[r2SCAN+rVV10] bare TiN(100) surface, surface Ti atom (bonded to 5 N, and to C of the adsorbate; 0.1 Å above the adsorbate-free surface's top heavy atom; one of 2 alike) beside the adsorbed product of the step ZnEt* → Zn* + Et* (earlier: ZnEt2 dissociates at its bond to Et), coverage 0.86 per nm² (remark: the product may have lower forms): shortest Ti–N bond length = 2.12 angstrom, longest Ti–N bond length = 2.27 angstrom, interatomic distance of the Ti-C bond (substrate to adsorbate) = 2.17 angstrom